First-principles data

SrRuPF in P4/nmm, (100) surface, 10.0 Å film / HISS / theoretical band gap E_g 0.0 eV
RhBi2 in P-1, neutral O interstitial, 24-atom cell, Bi-rich / r2SCAN / energy of formation -0.4 eV
NbW2SnS8 in P3m1, neutral S vacancy (site 1 of 8), 36-atom cell / HSE06 / DOS within ~0.4 eV of E_F 0.213 states/eV per atom
VW₂Si₆ in C222, (001) surface, 12.9 Å thin film / PBEsol / DOS within ~0.2 eV of E_F 0.484 states/eV per atom
BaCuAs in P213, (001) surface, 16.5 Å film / r²SCAN+SOC (remark: doubtful: it includes the strain energy of another functional's geometry) / γ_surf 0.6 J/m²
MgYAl in P6₃/mmc, (101̄0) surface, 4.4 Å thin film / r2SCAN / DOS within ~0.2 eV of E_F 1.015 states/eV per atom
V3C in Pnma, (010) surface, 9.8 Å film / HSE06 / DOS within ~0.2 eV of E_F 0.470 states/eV per atom
CdGa2SiO6 in P-3m1, neutral Cd-on-Ga antisite, 40-atom cell, from the pure elements / r²SCAN+D3(BJ)-ATM / energy of formation 4.2 eV
ordered InTe₀.₂₅Se₀.₅S₀.₂₅ in Pm, tin at the indium position (site 4 of 8), substitution level 1/16 / optPBE-vdW (remark: doubtful: the moment doesn't fit the electron count, so bands are partly filled on this k-mesh) / total magnetic moment per cell 0.633 μ_B / largest atomic spin magnetic moment 0.083 μ_B
LuScC₃N₆ in R3 / r2SCAN / polycrystalline transverse sound velocity 2.835 km/s / θ_D^el 388.6 K
MgYPd in Pnma / PET-MAD-S 1.6 (machine-learned potential) / Hill-averaged shear modulus G_H 21.37 GPa / VRH-averaged elastic modulus E 57.69 GPa / Poisson's ratio (Voigt–Reuss–Hill average) 0.350 / longitudinal acoustic velocity (polycrystalline average) 4.072 km/s / polycrystalline transverse sound velocity 1.957 km/s / θ_D^el 234.5 K
Mg₃RhCu₂In₃ in P6̄2m, (101̄0) surface, 19.7 Å thin film / HISS / DOS within ~0.2 eV of E_F 0.327 states/eV per atom
WAlO4 in P21/c, (010) surface, 9.0 Å film / PBEsol / γ_surf 1.2 J/m²
CdZn5Se4TeS in P3 / WC (remark: doubtful: it includes the strain energy of another functional's geometry) / excess enthalpy over a mechanical mixture of P31m CdZn₅Se₄Te₂ and P31m CdZn₅Se₄S₂ -2.260 meV atom⁻¹
ordered Ba₀.₅Sr₀.₅Ta₀.₅Nb₀.₅O₃ in F4̄3m / mBEEF (remark: doubtful: the cell and its end members may not have kept one structure) / excess enthalpy over a mechanical mixture of Fm3̄m Ba₂TaNbO₆ and Fm3̄m Sr₂TaNbO₆ 3.605 meV atom⁻¹
Zr3VIn2C2 in P3m1 / PBEsol / minimum optical phonon frequency ω_min at the Γ point (imaginary modes negative) 65.55 cm-1